Calculated properties

* CH3N(CH3)CHC* dissociation into N(CH3)2* and CHC* on the Al/Ni-terminated NiAl(110) surface: optB88-vdW//rev-vdW-DF2 (remark: the same calculation in rev-vdW-DF2 missed its lab check) activation energy from the adsorbed reactant 1.12 eV
* the reaction SiHN(CH3)2* → N(CH3)2* + SiH* on Si-terminated TaSi2(10-12): RPBE//rev-vdW-DF2 activation energy from the adsorbed reactant 0.23 eV
* the reaction AlHBr* → AlH* + Br* on W(110): RPBE//rev-vdW-DF2 activation energy from the adsorbed reactant 0.60 eV
* dissociation of Rh(CH3NC(CH3)NCH2)(CO)2* into Rh(CO)2* and CH3NC(CH3)NCH2* on Al/Rh-terminated RhAl(110): optB88-vdW//rev-vdW-DF2 (remark: the same calculation in rev-vdW-DF2 missed its lab check) activation energy from the adsorbed reactant 0.22 eV
* loss of one H atom from adsorbed CH3N(C)CH2CH2N(CH2)CH3 to the Al/Co-terminated CoAl(110) surface, leaving CH3N(C)CH2CH2N(CH)CH3* and H*: rev-vdW-DF2 (remark: this method missed its lab check) activation energy from the adsorbed reactant 0.23 eV
* SiBr2N(CH3)2* → SiBrN(CH3)2* + Br* on the Si-terminated tetragonal MoSi2(112) surface: r2SCAN+rVV10//rev-vdW-DF2 (remark: the same calculation in rev-vdW-DF2 missed its lab check) activation energy from the adsorbed reactant 0.12 eV
* dissociation step *Si(CH3)2(CHCH2) → *Si(CH3)2 + *CH2CH on the (111) facet of Cu: RPBE//rev-vdW-DF2 activation energy from the adsorbed reactant 0.93 eV
* reaction Hf(N(CH3)2)2* → Hf(CH3NCH2)(N(CH3)2)* + H* on Si-terminated HfSi(210) (axes b < c < a): RPBE//rev-vdW-DF2 (remark: the barrier may be too low, as DFT didn't follow the whole path) activation energy from the adsorbed reactant 0.75 eV
* reaction iPr-amd* → CH3CH(CH2)NC(CH3)NCH(CH3)CH3* + H* on Co(0001), iPr-amd: N,N'-diisopropylacetamidinate: r2SCAN+rVV10//rev-vdW-DF2 (remark: the same calculation in rev-vdW-DF2 missed its lab check; its magnetic state may differ from rev-vdW-DF2's) activation energy from the adsorbed reactant 0.87 eV
* reaction AlH(N(CH3)2)* → Al(N(CH3)2)* + H* on Al-terminated RuAl(100): RPBE//rev-vdW-DF2 activation energy from the adsorbed reactant 0.96 eV
* Ta(CH3O)3(NH)(ads) → Ta(CH3O)3(ads) + NH(ads) on ε-TaN(10-11) (N termination): rev-vdW-DF2 (remark: this method missed its lab check; the saddle has no imaginary mode on a rigid slab) activation energy from the adsorbed reactant 0.55 eV
* loss of one H atom from adsorbed CH3CH(CH2)CH3 to the Al/Ir-terminated IrAl(110) surface, leaving CH3C(CH2)CH3* and H*: optB88-vdW//rev-vdW-DF2 (remark: the same calculation in rev-vdW-DF2 missed its lab check) activation energy from the adsorbed reactant 0.55 eV
* the reaction MoCp(CO)* → Mo(Cp)* + CO* on Mo(321): rev-vdW-DF2 (remark: this method missed its lab check; the barrier may be far too high, as the path may not begin at the reactant's lowest pose) activation energy from the adsorbed reactant 0.77 eV
* the reaction SiHCl* → SiH* + Cl* on Si-terminated TiSi(210) (axes b < c < a): optB88-vdW//rev-vdW-DF2 (remark: the same calculation in rev-vdW-DF2 missed its lab check) activation energy from the adsorbed reactant 0.08 eV
* dissociation step *Ir(CH2CHCH2)3 → *Ir(CH2CHCH2)2 + *CH2CHCH2 on the (111) facet of Ir: rev-vdW-DF2 (remark: this method missed its lab check; only an estimate, as no saddle converged) activation energy from the adsorbed reactant 0.15 eV, TS energy vs. gas-phase reactant -1.21 eV
* the reaction Mo(OH)Cl4* → MoCl4* + OH* on Mo/N-terminated β-Mo2N(001): optB88-vdW//rev-vdW-DF2 (remark: the same calculation in rev-vdW-DF2 missed its lab check) activation energy from the adsorbed reactant 0.82 eV
* decomposition of surface-bound CH3CCHCCH to surface-bound CH3CCH and CHC on silicon-terminated NiSi2(111): RPBE//rev-vdW-DF2 activation energy from the adsorbed reactant 1.89 eV
* CH3CHCH* → CH2CHCH* + H* on the Si-terminated tetragonal WSi2(112) surface: optB88-vdW//rev-vdW-DF2 (remark: the same calculation in rev-vdW-DF2 missed its lab check) activation energy from the adsorbed reactant 0.75 eV
* reaction SiClCH3* → SiCH3* + Cl* on Si-terminated ZrSi2(021) (axes c < a < b): optB88-vdW//rev-vdW-DF2 (remark: the same calculation in rev-vdW-DF2 missed its lab check) activation energy from the adsorbed reactant 0.35 eV
* the reaction CH2CC* → CHCC* + H* on Ni-terminated δ-Ni2Si(100) (axes b < a < c): optB88-vdW//rev-vdW-DF2 (remark: the same calculation in rev-vdW-DF2 missed its lab check) activation energy from the adsorbed reactant 1.01 eV
* reaction AlCpI* → Al(Cp)* + I* on Al/Sc-terminated Al3Sc(111): rev-vdW-DF2 (remark: this method missed its lab check) activation energy from the adsorbed reactant 0.07 eV
* the reaction CH3* → CH2* + H* on Al-terminated γ-TiAl(110): RPBE//rev-vdW-DF2 activation energy from the adsorbed reactant 1.32 eV
* dissociation step *CH2C(C)CH → *CH2CC + *CH on the (10-11) facet of Ru: rev-vdW-DF2 (remark: this method missed its lab check) activation energy from the adsorbed reactant 0.66 eV
* the reaction AlH* → Al* + H* on Al-terminated Al3Ti(110): RPBE//rev-vdW-DF2 activation energy from the adsorbed reactant 0.63 eV